Simulation summary

According to r²SCAN, amorphous 78Ta2O5·22Bi2O3 (remark: a learned potential made the glass) has a static dielectric constant of 23.698.